crystal	space group	functional	CBM effective mass [m_e]
Mg3Zn2O5	C2/m	PBEsol	0.29